Calculated properties

[DFT (r2SCAN)] B6 Ra1 (space group No. 221): crystallographic density D_x = 5.99 g/cm³, E_hull (compound itself excluded from the hull) = -407 meV per atom, cohesive energy of the solid = 5.92 eV atom⁻¹
[DFT (r2SCAN)] ζ-Ta4C3 (space group No. 166): crystallographic density D_x = 14.68 g/cm³, E_hull (compound itself excluded from the hull) = -2 meV per atom, cohesive energy of the solid = 8.52 eV atom⁻¹, total density of states (TDOS) at E_F = 0.20 per eV per atom